Calculated properties

Within PBE0-D3(BJ)//ωB97X-D3(BJ), the gas-phase ligand exchange Ta((CH3)3CN)(N(CH3)2)3 + SiH2Cl2 → Ta((CH3)3CN)(N(CH3)2)2Cl + SiH2ClN(CH3)2 (remark: not checked against measurements) is found to have an enthalpy change at 298 K from the separated reactants to the singlet activated complex of step 2 of 2 of -9.4 kJ/mol. Within r2SCAN, Zn at the Ir/TaN coincidence phase boundary, (111) plane of Ir against the Ta-terminated (0001) plane of WC-type TaN (Γ = 1/1.02 atoms/nm², 16:13 interface supercell, twisted by 13.9°, TaN lattice strained 2.7% and 2.7%) (remark: this method missed its lab check; an idealized interface, with no sites tried inside the TaN; the host has moments that may be an artifact; the conductor would break within itself first) is found to have a solute-induced change in the work of separation per solute atom in the Rice-Wang model, solute on the TaN side after fracture (negative = embrittling) of -0.29 eV and a change in interfacial work of separation ΔW_sep per area, solute on the TaN side after fracture of -0.05 J/m^2.